Computed values

Calculations on Cu2ZrTeSeS (C2/m) with DFT (r2SCAN) yield a volume of 23.2 Å³ per atom.
With r2SCAN+rVV10, we obtain for C₁₈H₁₀ClN₃O₃ (P1̄, No. 2) a volume of 10.6 Å³ per atom.